{"compound": "MgCd₂Zn₂Se₅ (magnesium cadmium zinc selenide)", "space_group": "R3m", "system": "(112̄0)-oriented surface, 6.2 Å thin film", "method": "optPBE-vdW", "remark": "doubtful: it includes the strain energy of another functional's geometry", "surface energy [J m⁻²]": 0.45}
{"compound": "Mg-Ru-Ga compound MgRuGa", "space_group": "I4mm", "system": "(110)-oriented surface, 11.2 Å thin film", "method": "HSEsol+SOC", "remark": "doubtful: it includes the strain energy of another functional's geometry", "surface energy [J m⁻²]": 1.78}
{"compound": "Mg-Rh-Cu compound Mg₄Rh₃Cu", "space_group": "I4/mmm", "system": "(100)-oriented surface, 10.9 Å thin film", "method": "HISS", "remark": "doubtful: it includes the strain energy of another functional's geometry", "surface energy [J m⁻²]": 1.53}
{"compound": "Ca-Mg-Au compound CaMgAu₂", "space_group": "R3̄m", "system": "(101̄0)-oriented surface, 9.4 Å thin film", "method": "HSE06", "remark": "doubtful: it includes the strain energy of another functional's geometry", "surface energy [J m⁻²]": 0.83}
{"compound": "Mo-Rh-Pt compound MoRh₄Pt₄", "space_group": "I4/mmm", "system": "(110)-oriented surface, 11.5 Å thin film", "method": "PBEsol", "surface energy [J m⁻²]": 2.48}
{"compound": "SrSnS₂ (strontium tin sulfide)", "space_group": "Cm", "system": "(010)-oriented surface, 5.9 Å thin film", "method": "optB86b-vdW", "remark": "doubtful: it includes the strain energy of another functional's geometry", "surface energy [J m⁻²]": 0.39}
{"compound": "GeTe₂Y₃", "space_group": "C2/m", "system": "(010)-oriented surface, 19.0 Å thin film", "method": "r²SCAN", "surface energy [J m⁻²]": 1.39}
{"compound": "Rh-Pt-Zn compound Rh₄Pt₅Zn", "space_group": "P4/mmm", "system": "(101)-oriented surface, 8.1 Å thin film", "method": "WC", "remark": "doubtful: it includes the strain energy of another functional's geometry", "surface energy [J m⁻²]": 2.55}
{"compound": "Y₅Bi₄S (yttrium bismuth sulfide)", "space_group": "I4/m", "system": "(110)-oriented surface, 20.4 Å thin film", "method": "r2SCAN+SOC", "remark": "doubtful: it includes the strain energy of another functional's geometry", "surface energy [J m⁻²]": 0.82}
{"compound": "CsCl-type RuV", "system": "(110)-oriented surface, 8.4 Å thin film", "method": "PET-OMat-S (machine-learned potential)", "surface energy [J m⁻²]": 2.20}
{"compound": "LaRuCoB₂ (lanthanum ruthenium cobalt boride)", "space_group": "I4̄m2", "system": "(100)-oriented surface, 11.3 Å thin film", "method": "BEEF-vdW", "remark": "doubtful: it includes the strain energy of another functional's geometry", "surface energy [J m⁻²]": 2.16}
{"compound": "KAg₃Te₂ (potassium silver telluride)", "space_group": "C2/m", "system": "(110)-oriented surface, 4.3 Å thin film", "method": "MS-B86bl", "remark": "doubtful: it includes the strain energy of another functional's geometry", "surface energy [J m⁻²]": 0.20}
{"compound": "Ba₃As (barium arsenide)", "space_group": "R3̄m", "system": "(112̄0)-oriented surface, 6.9 Å thin film", "method": "PET-OMat-S (machine-learned potential)", "surface energy [J m⁻²]": 0.32}
{"compound": "SnZrBr₆ (tin zirconium bromide)", "space_group": "R3̄", "system": "(112̄0)-oriented surface, 10.2 Å thin film", "method": "r²SCAN", "surface energy [J m⁻²]": 0.15}
{"compound": "ZrMoSi (zirconium molybdenum silicide)", "space_group": "Pnma", "system": "(010)-oriented surface, 7.0 Å thin film", "method": "r²SCAN", "surface energy [J m⁻²]": 2.59}
{"compound": "NiAs-type AlP", "space_group": "P63/mmc", "system": "(10-10) surface, 9.3 Å film", "method": "PET-OMat-S (machine-learned potential)", "surface energy [J m⁻²]": 0.88}
{"compound": "TiMo2RuN4", "space_group": "P-3m1", "system": "(11-20) surface, 5.7 Å film", "method": "PET-MAD-S 1.6 (machine-learned potential)", "surface energy [J m⁻²]": 2.35}
{"compound": "Hg2As3Br", "space_group": "C2/c", "system": "(110) surface, 12.1 Å film", "method": "MACE-MPA-0 (machine-learned potential)", "surface energy [J m⁻²]": 0.16}
{"compound": "Mg-Ag-In compound Mg₂Ag₂In", "space_group": "P4/mbm", "system": "(100)-oriented surface, 3.8 Å thin film", "method": "PBEsol", "surface energy [J m⁻²]": 0.93}
{"compound": "Y6MnSn2", "space_group": "P-62m", "system": "(10-10) surface, 7.0 Å film", "method": "PBEsol", "surface energy [J m⁻²]": 1.15}
{"compound": "Ti-Mo compound TiMo₆", "space_group": "Fmmm", "system": "(010)-oriented surface, 11.1 Å thin film", "method": "N12", "remark": "doubtful: it includes the strain energy of another functional's geometry", "surface energy [J m⁻²]": 2.95}
{"compound": "LaRuSn", "space_group": "C2/m", "system": "(001) surface, 19.9 Å film", "method": "r2SCAN+SOC", "remark": "doubtful: it includes the strain energy of another functional's geometry", "surface energy [J m⁻²]": 0.81}
{"compound": "InAs (indium(III) arsenide)", "space_group": "P4₂/mnm", "system": "(001)-oriented surface, 4.3 Å thin film", "method": "r²SCAN", "surface energy [J m⁻²]": 0.48, "measured": "InAs (F-43m): surface energy 0.43 J/m² (single crystal, (110) face, indentation)"}
{"compound": "LaCuCoP₂ (lanthanum copper cobalt phosphide)", "space_group": "I4̄m2", "system": "(100)-oriented surface, 7.9 Å thin film", "method": "rMS-RPBEl", "remark": "doubtful: it includes the strain energy of another functional's geometry", "surface energy [J m⁻²]": 1.00}
{"compound": "Mo-Pt-Cu compound MoPt₂Cu", "space_group": "P4/mmm", "system": "(110)-oriented surface, 5.8 Å thin film", "method": "r²SCAN", "surface energy [J m⁻²]": 2.47}
{"compound": "InAl4PAs4", "space_group": "Cm", "system": "(010) surface, 4.0 Å film", "method": "LDA", "remark": "doubtful: it includes the strain energy of another functional's geometry", "surface energy [J m⁻²]": 0.73}
{"compound": "Ti-Ir-Zn compound TiIrZn₂", "space_group": "F4̄3m", "system": "(110)-oriented surface, 12.9 Å thin film", "method": "HSE06", "remark": "doubtful: it includes the strain energy of another functional's geometry", "surface energy [J m⁻²]": 1.64}
{"compound": "Hf-Cu-Zn compound HfCu₄Zn₄", "space_group": "I4/mmm", "system": "(100)-oriented surface, 4.2 Å thin film", "method": "PBEsol", "surface energy [J m⁻²]": 1.66}
{"compound": "Pb₄S₃Se₂Sn", "space_group": "Cm", "system": "(010)-oriented surface, 4.2 Å thin film", "method": "r²SCAN", "surface energy [J m⁻²]": 0.19}
{"compound": "BrEu₂P", "space_group": "R3̄m", "system": "(112̄0)-oriented surface, 8.4 Å thin film", "method": "HSE06", "remark": "doubtful: it includes the strain energy of another functional's geometry", "surface energy [J m⁻²]": 0.71}
{"compound": "Ti-Ta-Ni-Au compound TiTaNiAu", "space_group": "P4mm", "system": "(110)-oriented surface, 9.0 Å thin film", "method": "PET-OMat-S (machine-learned potential)", "surface energy [J m⁻²]": 1.93}
{"compound": "Pd-Cu compound Pd₂Cu₇", "space_group": "P3̄1m", "system": "(112̄0)-oriented surface, 9.0 Å thin film", "method": "MACE-MPA-0 (machine-learned potential)", "surface energy [J m⁻²]": 1.44}